First-principles data

Pt₂Ni₃Al₅ (C2/m) (+1.5% biaxial strain in the (001) plane) was studied in HSE06, where its computed band gap equals 0.00 eV. Ti₃Cr₂C₂N₃ (I4mm) (on the lattice of Zr3Cr2C2N3) was studied in PBEsol+DMFT, where its computed band gap equals 0.00 eV.